At the RPBE level, a lone Ru atom adsorbed on Ti(0001) with both in-plane lattice constants expanded by 1.5% (remark: the same calculation in r2SCAN+rVV10 missed its lab check on metal adatoms) shows an adsorption energy from the free atom (negative if bound) of -6.349 eV.
According to HSE06 ΔSCF on r2SCAN+rVV10 geometries, a surface Si atom (bonded to 2 F and 2 O; 1.5 Å below the surface's top heavy atom) of amorphous SiO2 surface with F at an areal density of 4.1 atoms/nm² (remark: its lab check passed, but had no case like this; one small patch, and a learned potential made the glass; the surface is metastable, as it has a lower form) has a core-level Si 2p3/2 binding energy (from the vacuum level, calibrated to one measured line) of 110.37 eV and a core-level Si 2p3/2 binding-energy shift (relative to the substrate's own line) of 0.81 eV.
At the rev-vdW-DF2 level, the Al(acac)(CH3) adsorbate on the (10-15) facet of ruthenium (acac: acetylacetonate) (remark: this method missed its lab check; some starts fell apart, so it may be short-lived) shows a formation energy (against Al(s), CH4(g), H2O(g) and H2(g)) of 1.11 eV.
According to ωB97X-D3(BJ), gaseous GaMe2(SMe)⁺ (doublet, cation of: (methanethiolato)dimethylgallium) has a Ga-C distance (center to ligand) of 1.925 Å, a Ga-S distance of 2.471 Å, a C-Ga-C angle of 149 degrees, a smallest C-Ga-S angle of 103 degrees and a largest C-Ga-S angle of 108 degrees.
At the optB86b-vdW level, a 5-layer stack of WS2 in AbA BcB CaC AbA BcB stacking (sites lettered from the bottom, anions in capitals) (remark: not checked against measurements) shows a theoretical band gap of 1.07 eV.
At the LAK on r2SCAN geometries level, a Ga atom (bonded to 4 O; 3.67 Å from the defect) (the higher in coupling of 2 such) at an O vacancy holding one H (charge -1; as H on metal; the missing O was bonded to 2 Ga and 2 Zn; nearest metals Ga at 1.8 Å, Zn at 2.6 Å, Zn at 2.8 Å, Zn at 3.3 Å and Zn at 3.4 Å) in amorphous Ga-Zn oxide (Ga:Zn = 1:2) (remark: such values missed their lab check; a learned potential made the glass; metals trap two of the electrons, and in HSE06 such forms are almost never as stable as charge +1; includes a lasting rearrangement of the glass) shows a quadrupole coupling C_Q of ⁷¹Ga of 21.6 MHz.
At the r²SCAN level, Pca2₁ Hf0.5Zr0.5O2 with 6.25% Lu on cation sites, compensated by vacancies on 1.56% of O sites (fully relaxed, single Hf15Zr15Lu2O63 SQS) (remark: not checked against measurements) shows a mean optical permittivity of 4.80.
According to r²SCAN, B2 ZnRh (remark: not checked against measurements) has a share of the Fermi surface area (closed hole pockets) of 100 %.
At the r2SCAN ΔSCF level, an O atom (neighbours Ga at 1.87 Å (which has 4 O), In at 2.04 Å (5 O), In at 2.11 Å (4 O); 2.51 Å from the defect) at an O vacancy holding one H (charge -1; as H on metal; the missing O was bonded to 1 Ga and 2 Zn; nearest metals Zn at 1.3 Å, Zn at 1.6 Å, Ga at 1.7 Å, In at 3.1 Å and Zn at 3.5 Å) in amorphous InGaZnO4 of low density (5.24 g/cm³) (remark: not checked against measurements; a learned potential made the glass; metals trap two of the electrons, and in HSE06 such forms are almost never as stable as charge +1; without the cell's charged background, about 0.2 eV higher per unit of positive charge) shows a core-level O 1s binding-energy shift (relative to its element's mean in the defect-free film) of -0.53 eV.
According to rev-vdW-DF2, H–I bond scission of HI* to H* + I* over the Al termination of θ-CuAl2(001) (remark: not checked against measurements) has a reaction energy (each species adsorbed separately) of -1.47 eV.
According to r2SCAN-D4/SMD//B3LYP-D4 with no outer waters and a literature proton hydration energy, the acid-base equilibrium [GeF2(OH)3]⁻ + H2O ⇌ H⁺ + [GeF2(OH)4]²⁻ in water (remark: the same calculation in ωB97M-V/SMD missed its lab check; the method's mean absolute error on like measurements is 4.0 log units) has a pKa at 25 °C of 17.7.
According to rev-vdW-DF2, the elementary step *EtCp → *cyclo[C(CHCH3)CHCHCHCH] + *H over Mo(110) has a C-H distance in the transition state (breaking bond) of 1.47 Å, a magnitude of the transition state's imaginary frequency (rigid slab) of 812 cm-1, a net Bader charge on the adsorbate in the transition state of -1.06 e and a zero-point correction to the forward barrier of -0.15 eV.
At the ωB97M-V//ωB97X-D3(BJ) level, gaseous MoCl4(OEt)⁻ (anion of: tetrachloro(ethoxo)molybdenum) shows a ground-state spin multiplicity of 3.
At the PBE0-D3(BJ)/SMD//B3LYP-D4 level, the aqueous-phase oxidation of GaCl2(H2O)-AsH2 (a model cluster for GaAs) with H2O2 at the Ga-As bond (stepwise oxidation mechanism, 3 additional explicit waters, etchant concentration 1 mol/L) (remark: this method missed its lab check; includes the metal's uptake of water; the metal may hold too few waters) shows a Gibbs energy of the reactant complex relative to the separated reactants (25 °C) of 3.4 kJ/mol, a Gibbs energy of the first transition state relative to the separated reactants (As-O forms, O-O breaks and 3 H transfers, 25 °C) of 76.1 kJ/mol, a Gibbs energy of the intermediate relative to the separated reactants (with the bond whole and no new group other than water on the metal after the oxidant has split, 25 °C) of -273.8 kJ/mol and a Gibbs energy of the product complex relative to the separated reactants (25 °C) of -302.2 kJ/mol.
At the ωB97X-D3(BJ) level, the gas-phase protolysis Nb((CH3)3CN)(N(CH3)2)3 + HCOOH → Nb((CH3)3CN)(N(CH3)2)2(HCOO) + HN(CH3)2 shows a Nb-O distance (new bond in the first product) of 2.16 Å, a Nb-O Mayer bond order (new bond in the first product) of 0.81, a Hirshfeld charge on the Nb in the first product of 0.80 e, a H-N distance (new bond in the second product) of 1.01 Å and a H-N Mayer bond order (new bond in the second product) of 0.98.
According to transition-state theory on HSE06-D3(BJ)//r2SCAN+rVV10, the reaction MoCl5 → MoCl4* + Cl* at a full inhibitor layer of bis(dimethylamino)dimethylsilane (bound by SiMe2(NMe2)2 + 2 H* → SiC4H13N* + C2H7N; 2.0 per nm²) on OH-terminated a-WO3 (4.1 OH/nm²) as a model for tungsten native oxide (at a gas pressure of 10 Pa, in a 1.46 nm² simulation cell) (remark: not checked against measurements; from a constrained structure, not a true saddle; one patch of a glass that a learned potential made; the reference layer relaxed to a lower form; with estimated vibrations) has a log10 of the rate constant of the reaction from the adsorbed state in s⁻¹ (400 °C) of 9.4.
At the RPBE-D3//r2SCAN+rVV10 level, SiCl4 adsorbed on AlN(0001) with NH2 on 3/4 of the top Al atoms and NH3 on the remaining 1/4 (undissociated, 1.00 molecules/nm²) (remark: not checked against measurements; the slab has an unscreened polarization field; at best metastable, as a reacted form is lower in r2SCAN+rVV10) shows an adsorption energy (negative if bound) of -0.39 eV.
According to r2SCAN+rVV10//rev-vdW-DF2, an adlayer of MeCp on Si-terminated HfSi(210) (axes b < c < a) (1.07 nm² of surface per periodic cell) (remark: not checked against measurements) has a mean formation energy per adsorbate (0.9 per nm², against CH4(g) and H2(g)) of 5.65 eV, a mean formation energy per adsorbate (1.9 per nm², against CH4(g) and H2(g)) of 5.69 eV, a mean formation energy per adsorbate (2.8 per nm², against CH4(g) and H2(g)) of 5.95 eV and a mean formation energy per adsorbate (3.7 per nm², against CH4(g) and H2(g)) of 6.35 eV.
According to PBEsol, the step along [010] on the Al-ended (100) surface of NiAl (Pm-3m) (unreconstructed, one layer high, from the vicinal (501) surface with terraces 14.3 Å wide, lowest-energy edge termination in PBEsol at midway chemical potentials, whose least coordinated atom is Al with 8 neighbours, with 0.5 fewer Al atoms per period than the crystal and its terraces would have) (remark: the same calculation in r2SCAN+rVV10 missed its lab check; not converged with the slab's thickness or the k-mesh) has a step formation energy per period (chemical potentials midway between the pure elements' limits) of 24 meV, a step formation energy per length (chemical potentials midway between the pure elements' limits) of 8.3 meV/Å, a step formation energy per period (Ni-rich, at pure Ni's chemical potential) of -316 meV and a step formation energy per period (Al-rich, at pure Al's chemical potential) of 363 meV.
According to HSE06 on r2SCAN+rVV10 geometries, monoclinic Hf0.5Zr0.5O2 (P21/c) (εxx = εyy = 0% referred to the polar phase's (111) plane, this phase's own lowest-energy orientation, one SQS realization, Hf16Zr16O64) (remark: not checked against measurements; the monoclinic phase is strongly distorted) has a theoretical band gap of 5.99 eV.
According to r2SCAN ΔSCF on r2SCAN+rVV10 geometries, a surface Ge atom (bonded to 3 Ge, and to Al of the adsorbate; 0.2 Å below the adsorbate-free surface's top heavy atom; one of 2 alike) beside reacted AlMe2Cl (split into CH3AlCl (on Ge) and CH3 (on Ge)) on bare Ge(100) slab with p(2×2) dimer buckling (0.78 nm⁻² coverage) (remark: its lab check passed, but had no case like this; a 3p hole stands in for the 3d one; other products may be lower) has a core-level Ge 3d5/2 binding energy (from the vacuum level of the adsorbate-free surface, calibrated to one measured line) of 33.24 eV, a core-level Ge 3d5/2 binding-energy shift (relative to the substrate's own line) of -0.56 eV, an initial-state part of the Ge 3d5/2 shift (relative to the substrate's own line) of -0.59 eV and a final-state (screening) part of the Ge 3d5/2 shift (relative to the substrate's own line) of 0.03 eV.
At the rev-vdW-DF2 level, the reaction CH3NCH2* → CH3NCH* + H* on Si-terminated MnP-type RhSi(011) (axes b < a < c) (remark: not checked against measurements) shows a reaction energy (each species adsorbed separately) of -0.04 eV.
At the ωB97M-V//r2SCAN+rVV10 level, the etch step (*Ge)(*Si)(*SiF)SiF + F2(g) → (*Ge)(*Si)SiF2 + *SiF2 (F2 breaking the Si-Si dimer bond; Ge in place of one of the site's Si neighbours) on dimer-reconstructed Si(100)-(2×1) surface with each dimer atom capped by one F (simulation cell with a 1.18 nm² cross-section parallel to the surface) (remark: not checked against measurements) shows a reaction energy (from the separated reactants to the product) of -8.65 eV.
According to PBE0-D3(BJ)/SMD//B3LYP-D4 with no outer waters, the aqueous conversion of [Au(C3H3O4)(OH)(H2O)2]⁺ (square planar, singlet, ligand bound by 1 carboxyl O, protonated at carboxyl O) to [Au(C3H3O4)(OH)(H2O)]⁺ (square planar, singlet, ligand bound by 2 carboxyl O, protonated at carboxyl O) (balanced by liquid water; ligand, in any protonation state: malonate) (remark: not checked against measurements) has a standard Gibbs energy change at 25 °C of 4.3 kJ/mol.
At the PBEsol ΔSCF on r2SCAN+rVV10 geometries level, a surface O atom (bonded to 4 Mg, and to Al of the adsorbate; 0.3 Å above the adsorbate-free surface's top heavy atom) beside intact adsorbed AlMe2Cl on bare (100) face of MgO (0.71 nm⁻² coverage) (remark: its lab check passed, but had no case like this) shows a core-level O 1s binding energy (from the vacuum level of the adsorbate-free surface, calibrated to one measured line) of 535.00 eV and a core-level O 1s binding-energy shift (relative to the substrate's own line) of 0.96 eV.
At the CCSD(T)//ωB97X-D3(BJ) level, the gas-phase ion-pair formation e⁻ + ZrCl2(NH2) → ZrCl2⁺ + NH2⁻ + e⁻ (remark: not checked against measurements) shows a thermochemical threshold energy at 0 K of 11.14 eV.
At the rev-vdW-DF2 with HSE06 band edges level, C on Y's site in cubic Y2O3 (Ia-3) (on the 24d site with 6 O neighbours at a mean 2.28 Å, with the pure elements as reservoirs) (remark: not checked against measurements) shows a formation energy with Fermi level in mid gap of 8.82 eV and a most stable charge with Fermi level in mid gap of 1 e.
At the PBE0-D4//rev-vdW-DF2 level, solid Ti(C6H6NO)2(OiPr)2 (C6H6NO has SMILES [O-]Cc1ccccn1) (molecular crystal, space group P21/c, 4 formula units per primitive cell) (remark: the same calculation in rev-vdW-DF2 missed its lab check on differences between like compounds) shows a static sublimation energy (no vibrations) of 145.1 kJ/mol, a sublimation enthalpy at 298 K (estimated as the static energy minus 2RT) of 140.1 kJ/mol and a D4 dispersion part of the static sublimation energy of 129.7 kJ/mol.
At the optB88-vdW//rev-vdW-DF2 level, Al(CH3CH(CH2)CH3)F2 adsorbed on Al/Rh-terminated RhAl(110) (remark: the same calculation in rev-vdW-DF2 missed its lab check) shows an adsorption energy (negative if bound) of -2.14 eV and a formation energy (against Al(s), CH4(g), HF(g) and H2(g)) of -2.56 eV.
According to r²SCAN, an O atom (bonded to 3 In and 1 Ga at 2.02 to 2.13 Å) in amorphous In-Ga oxide (In:Ga = 3:1) (defect-free, quenched sample 1) (remark: such values missed their lab check; a learned potential made the glass) has a quadrupole coupling C_Q of ¹⁷O of 0.43 MHz and a field-gradient asymmetry η of 0.83.
According to r²SCAN, the point defect In_{Ag} in Ag (Fm-3m, cubic) (periodic simulation cell of 108 sites) has a Bader charge of In of 0.47 e, a shortest In-Ag distance of 2.93 Å, a displacement of In off the lattice site of 0.00 Å, a coordination number of In of 12, a relaxation volume of 3.2 Å³ and an isotropic value of the elastic dipole tensor of 2.1 eV.
According to r²SCAN, a freestanding 1.11-nm-thick (100)-oriented thin film of W (Im-3m, cubic) (7 monolayers, 300 K, transport along [011]) (remark: not checked against measurements; the relaxation wasn't fully converged; magnetic here, unlike the bulk, perhaps spuriously; functionals differ widely on its moments) has a ballistic conductance per width of 13.0 G₀/nm, a ballistic conductance per cross-sectional area of 0.908 ×10¹⁵ S/m², a ratio to the bulk's ballistic conductance per area of 1.15, a ratio to the bulk's conductivity (at the same constant relaxation time) of 0.595 and a share of the ballistic conductance in the majority spin channel of 55 %.